{"compound": "Rb2TaOCl5", "space_group": "I4mm, No. 107", "method": "r²SCAN+rVV10", "Ta–O nearest-neighbor distance [Å]": 1.74, "Ta–Cl nearest-neighbor distance [Å]": 2.40, "Rb–Cl nearest-neighbor distance [Å]": 3.42}
{"compound": "CaPdPb", "space_group": "Pnma, No. 62", "method": "DFT-r2SCAN", "Pd–Pb nearest-neighbor distance [Å]": 2.77, "Ca–Pd nearest-neighbor distance [Å]": 3.11}
{"compound": "Ni15IrGe4", "space_group": "P4/mmm, No. 123", "method": "DFT-r2SCAN", "Ni–Ge nearest-neighbor distance [Å]": 2.49, "minimum Ni–Ni interatomic distance [Å]": 2.50, "Ni–Ir nearest-neighbor distance [Å]": 2.51}
{"compound": "Rh5Zn2SnB2", "space_group": "P4/mbm, No. 127", "method": "DFT-r2SCAN", "Rh–B nearest-neighbor distance [Å]": 2.13, "Rh–Sn nearest-neighbor distance [Å]": 2.65, "Zn–B nearest-neighbor distance [Å]": 2.71}
{"compound": "K3MnZr2S6", "space_group": "C2/m", "method": "DFT-r2SCAN", "Zr–S nearest-neighbor distance [Å]": 2.61, "Mn–S nearest-neighbor distance [Å]": 2.64, "K–S nearest-neighbor distance [Å]": 3.11}
{"compound": "La2Cu4AgGa3", "space_group": "P-4m2, No. 115", "method": "DFT-r2SCAN", "Cu–Ga nearest-neighbor distance [Å]": 2.42, "Cu–Ag nearest-neighbor distance [Å]": 2.55, "La–Cu nearest-neighbor distance [Å]": 3.24}
{"compound": "Sr2CeUO6", "space_group": "P21/c, No. 14", "method": "r²SCAN+U", "U–O nearest-neighbor distance [Å]": 2.15, "Ce–O nearest-neighbor distance [Å]": 2.37, "Sr–O nearest-neighbor distance [Å]": 2.50}
{"compound": "TlAsO4", "space_group": "Cmcm, No. 63", "method": "DFT-r2SCAN", "As–O nearest-neighbor distance [Å]": 1.68, "Tl–O nearest-neighbor distance [Å]": 2.15}
{"compound": "La3AgGa3", "space_group": "C2/m, No. 12", "method": "DFT-r2SCAN", "minimum Ga–Ga interatomic distance [Å]": 2.52, "Ag–Ga nearest-neighbor distance [Å]": 2.69, "La–Ag nearest-neighbor distance [Å]": 3.21, "La–Ga nearest-neighbor distance [Å]": 3.23}
{"compound": "YAg3Al2", "space_group": "Cmcm, No. 63", "method": "DFT-r2SCAN", "Ag–Al nearest-neighbor distance [Å]": 2.57, "Y–Ag nearest-neighbor distance [Å]": 3.07}
{"compound": "Ba2HgAsP", "space_group": "Cmc21", "method": "r²SCAN+rVV10", "Hg–P nearest-neighbor distance [Å]": 2.66, "Hg–As nearest-neighbor distance [Å]": 2.89, "Ba–P nearest-neighbor distance [Å]": 3.13}
{"compound": "Sr3Mg2Ag7", "space_group": "R-3m", "method": "DFT-r2SCAN", "Mg–Ag nearest-neighbor distance [Å]": 2.80, "minimum Ag–Ag interatomic distance [Å]": 2.90, "Sr–Ag nearest-neighbor distance [Å]": 3.39, "Sr–Mg nearest-neighbor distance [Å]": 3.43}
{"compound": "Ta2NbAl2", "space_group": "P4/mbm", "method": "DFT-r2SCAN", "minimum Al–Al interatomic distance [Å]": 2.47, "Ta–Al nearest-neighbor distance [Å]": 2.63, "Nb–Al nearest-neighbor distance [Å]": 2.75}
{"compound": "C12H34Cl2N4O2P2Pt", "space_group": "P-1, No. 2", "method": "r²SCAN+rVV10", "H–O nearest-neighbor distance [Å]": 0.98, "N–H nearest-neighbor distance [Å]": 1.02, "H–C nearest-neighbor distance [Å]": 1.09, "N–C nearest-neighbor distance [Å]": 1.33, "C–P nearest-neighbor distance [Å]": 1.81, "Pt–C nearest-neighbor distance [Å]": 2.02}
{"compound": "Rh2AuBe3", "space_group": "P4/mmm, No. 123", "method": "DFT-r2SCAN", "Rh–Be nearest-neighbor distance [Å]": 2.31, "Au–Be nearest-neighbor distance [Å]": 2.61}
{"compound": "Hf2VB2", "space_group": "P4/mbm", "method": "DFT-r2SCAN", "minimum B–B interatomic distance [Å]": 1.84, "Hf–B nearest-neighbor distance [Å]": 2.51, "V–B nearest-neighbor distance [Å]": 2.54}
{"compound": "VFe3Rh4", "space_group": "Pmma, No. 51", "method": "DFT-r2SCAN", "Fe–Rh nearest-neighbor distance [Å]": 2.58, "V–Rh nearest-neighbor distance [Å]": 2.61}
{"compound": "Mg2Pd3Au2", "space_group": "C2/m, No. 12", "method": "DFT-r2SCAN", "minimum Pd–Pd interatomic distance [Å]": 2.74, "Mg–Pd nearest-neighbor distance [Å]": 2.75, "Mg–Au nearest-neighbor distance [Å]": 2.76}
{"compound": "CuSe6F2", "space_group": "P-1, No. 2", "method": "r²SCAN+rVV10", "Cu–F nearest-neighbor distance [Å]": 1.82, "minimum Se–Se interatomic distance [Å]": 2.32}
{"compound": "VFe4Ni3", "space_group": "Immm", "method": "DFT-r2SCAN", "minimum Fe–Fe interatomic distance [Å]": 2.48, "Fe–Ni nearest-neighbor distance [Å]": 2.48, "V–Ni nearest-neighbor distance [Å]": 2.48}
{"compound": "RbMgMnBr5", "space_group": "C2/c, No. 15", "method": "r²SCAN+U+rVV10", "Mn–Br nearest-neighbor distance [Å]": 2.50, "Mg–Br nearest-neighbor distance [Å]": 2.57, "Rb–Br nearest-neighbor distance [Å]": 3.33}
{"compound": "Ba3GdRe2O9", "space_group": "P63/mmc, No. 194", "method": "DFT-r2SCAN", "Re–O nearest-neighbor distance [Å]": 1.94, "Gd–O nearest-neighbor distance [Å]": 2.26, "Ba–O nearest-neighbor distance [Å]": 2.79}
{"compound": "Na6Nb8O15(PO4)5", "space_group": "R32, No. 155", "method": "DFT-r2SCAN", "P–O nearest-neighbor distance [Å]": 1.50, "Nb–O nearest-neighbor distance [Å]": 1.87, "Na–O nearest-neighbor distance [Å]": 2.36}
{"compound": "C14H13NO3S", "space_group": "P-1, No. 2", "method": "r²SCAN+rVV10", "H–N nearest-neighbor distance [Å]": 1.02, "C–H nearest-neighbor distance [Å]": 1.08, "C–O nearest-neighbor distance [Å]": 1.22, "minimum C–C interatomic distance [Å]": 1.38, "O–S nearest-neighbor distance [Å]": 1.44}